tetragonal MoWO6 [No. 99] by hybrid DFT (HSE06) → theoretical lowest direct bandgap 1.193 eV
trigonal MoSSe [No. 164], -4.5% biaxial strain in the (0001) plane, other dimensions held by HSE06@PBE → theoretical lowest direct bandgap 2.077 eV
trigonal AlGa3As4 [No. 156], +1.5% biaxial strain in the (0001) plane, other dimensions held by PBE0@PBE → theoretical lowest direct bandgap 1.823 eV; vs observed: Ga0.75Al0.25As (alloy, F-43m): band gap 1.81 eV (film, 300 K, direct, reflectivity)
trigonal Si3Ge2Sn [No. 156], -0.5% biaxial strain in the (0001) plane by B3LYP → theoretical lowest direct bandgap 1.499 eV